compound	space group	system	functional	remark	result	experiment
In3TeS2Cl3	Cmc21	-	Meep, on r2SCAN+rVV10 with the gap of HSE06	-	wire-grid PER at 193 nm 35.3 dB; wire-grid transmission for the passed polarisation at 193 nm 26 %	-
Li4CuZn2Ge2C6	P-3m1	-	r2SCAN meta-GGA	-	mean atomic volume 13.0 Å^3/atom	-
CaHfO3	R3c	-	r2SCAN meta-GGA	-	total magnetic moment per atom 0.00 μB per atom	-
Y2Co2Al	Immm	-	r2SCAN meta-GGA	-	enthalpy of formation -0.27 eV per atom	-
K2FeO3	C2/c	-	r2SCAN+U	-	total magnetic moment per atom 0.00 μB per atom	-
Li3Ag2Zn4	P-3m1	-	r2SCAN meta-GGA	-	total magnetic moment per atom 0.00 μB per atom	-
Cs2CuVTe3S	Pca21	-	HSE06 hybrid DFT	-	theoretical energy band gap 1.60 eV	-
Mg(OH)Br(10-10)	P63mc	another termination	r2SCAN+rVV10	-	surface energy per unit area 0.65 J/m^2	-
Ba3Al2Sb4	Fdd2	-	r2SCAN meta-GGA	-	mean atomic volume 34.4 Å^3/atom	-
Mg2TiB6	P6/mmm	spin-orbit: if heavy	isotropic Eliashberg theory in r2SCAN	-	T_c from the isotropic Eliashberg equations using r2SCAN with any SOC correction applied 4.9 K	-
CaCdTi2O6	P21/m	-	r2SCANh, of the electrons alone, at long wavelengths	-	optical anisotropy Δn 0.053; refractive index (RI) 2.358	-
ordered Sc0.1Al0.9N	P3m1	-	r2SCAN meta-GGA	-	hydrostatic piezoelectric strain constant 0.1 pC/N; minimum principal piezoelectric strain coefficient for a field along the polar axis -1.7 pC/N; max. piezoelectric shear coefficient d_shear 6.7 pC/N; highest piezoelectric coupling k² for thickness-shear vibration 5.3 %; piezoelectric sensing figure of merit of a clamped film 11.6 GV/m	-
CuAsTe	C2/c	temperature: 600, bands: hse06, carriers: electrons, doping: 19	phonons at Γ and the response to a field (r2SCAN+rVV10)	-	DC dielectric constant specified in the AMSET settings 33.6; effective phonon energy for polar optical scattering 11 meV	-
CuGaGeSiAsP3(010)	P1	-	r2SCAN meta-GGA	may be polar	surface energy per unit area 1.01 J/m^2	-
BiTiTaO6	Pna21	-	HSEsol	-	enthalpy of formation -2.64 eV per atom	-
sillimanite (Al2SiO5)	-	temperature: 300	Boltzmann equation in r2SCAN	-	isotropic average of the lattice thermal conductivity tensor at room temperature (Boltzmann transport, r2SCAN meta-GGA) 18.79 W/(m K); κ_lat along the lowest-conductivity axis (T = 300 K, BTE, r²SCAN) 13.27 W/(m K); κ_L anisotropy (max/min) at room temperature from the r²SCAN phonon BTE 2.18; average phonon linewidth-to-frequency ratio at room temperature from the Boltzmann transport equation with r2SCAN 0.85 %; relative coherence contribution to the lattice thermal conductivity at room temperature (BTE, r2SCAN) 4.07 %	thermal conductivity = 9.08 W/(m K) (sillimanite, 298 K, natural)